Calculated properties

Si in #12 / HSE06 / calculated minimum direct band gap: 1.082 eV; vs measured: Si (phase not stated): smallest direct gap = 3.4 eV (4.2 K, at the Γ point)
K$_4$Na$_2$SbBi in #187 / sX-LDA / calculated minimum direct band gap: 0.336 eV
LuF3 in Pmmn / PBE0-1/3 / calculated minimum direct band gap: 10.47 eV
LaYO$_3$ in #74 / PBEsol / calculated minimum direct band gap: 3.783 eV
CuGaSnSe$_4$ in #82, -1% equibiaxial strain in (001) / HSE06 / calculated minimum direct band gap: 1.566 eV / E$_{strained}$ − E$_{unstrained}$: 0.958 meV per atom / mean in-plane stress (negative in compression): -0.526 GPa
AlIn$_2$GaN$_4$ in #82 / HSE06 / calculated minimum direct band gap: 2.079 eV / median ħω of optical transitions: 7.718 eV
zircon-type HfSiO$_4$, -1% equibiaxial strain in (001) / r2SCAN-L / calculated minimum direct band gap: 6.112 eV
SnO in #87, +1.2% equibiaxial strain in (100) / r2SCAN+rVV10 / calculated minimum direct band gap: 1.515 eV; vs measured: unstrained SnO (P4/nmm): smallest direct gap = 2.27 eV
C$_3$H$_{20}$Cl$_2$N$_2$O$_5$Pt in #2, pressurized to 1.5 GPa / HSE06+D3(BJ) / calculated minimum direct band gap: 3.785 eV
BaSrNb$_4$O$_{12}$ in #10, +1.2% equibiaxial strain in (100) / HSE06 / calculated minimum direct band gap: 4.484 eV; vs measured: unstrained Ba0.5Sr0.5Nb2O6 (alloy, P4bm): smallest direct gap = 4.4 eV (photoelectrolysis quantum efficiency)
C$_{18}$H$_{18}$Br$_2$N$_2$O$_2$ in #2 / GW (G₀W₀@PBEsol) / calculated minimum direct band gap: 5.541 eV
Nb$_2$O$_5$ in #12, strained +1.5% in shear between [001] and [010] / DD-r2SCANH / calculated minimum direct band gap: 5.251 eV; vs measured: unstrained Nb2O5 (orthorhombic, Pbam): band gap = 3.5 eV
PbZn$_7$O$_8$ in #156, +4.5% equibiaxial strain in (0001) / HSE06 / calculated minimum direct band gap: 3.170 eV
RbAlP in C2/m / DD-r2SCANH / calculated minimum direct band gap: 1.899 eV
Sb$_2$S$_3$, free-standing 2D crystal, uniaxial strain ε$_{xx}$ = -1.6%, x ∥ shortest lattice vector / HSE06@PBE / calculated minimum direct band gap: 2.226 eV
Cs2PbHgCl6 in Fm-3m, -2.4% uniaxial strain along [111] / HSE06 / calculated minimum direct band gap: 3.151 eV / m$_h$* (harmonic average over directions): 0.471 m_0 / E$_{strained}$ − E$_{unstrained}$: 1.479 meV per atom / uniaxial normal stress (compression negative): -0.529 GPa
CoCl$_3$ in #12 / HSE06 / calculated minimum direct band gap: 3.205 eV / median ħω of optical transitions: 6.205 eV
C$_8$H$_6$CrSe$_4$ in #2 / DD-RSH-CAM / calculated minimum direct band gap: 3.231 eV
Zn$_2$HgTe$_3$ in #1, uniaxial [001] strain of +1.2% / r2SCANh / calculated minimum direct band gap: 1.073 eV
ScLaSe$_3$ in #11 / HSE06 / calculated minimum direct band gap: 1.672 eV / m$_h$* (harmonic average over directions): 0.401 m_0 / G$_{VRH}$: 22.27 GPa / VRH-averaged elastic modulus E: 57.88 GPa / VRH Poisson's ratio: 0.300 / polycrystalline longitudinal sound velocity: 3.903 km s⁻¹
InScN$_2$ in #164 / rev-vdW-DF2 / calculated minimum direct band gap: 0.950 eV
In$_3$Ga$_2$As$_2$Sb$_3$ in #8, in the In$_3$Al$_2$As$_2$Sb$_3$ lattice / HSE06 / calculated minimum direct band gap: 0.172 eV
Bi$_3$S$_3$O$_2$ in #139, pressurized to 4 GPa / rev-vdW-DF2 (remark: doubtful: the gap is so narrow that the bands may be crossed or inverted) / calculated minimum direct band gap: 0.106 eV
Ba3SrNb2O9 in P-3m1, +4.5% shear strain between [0001] and [11-20] / PBEsol / calculated minimum direct band gap: 2.978 eV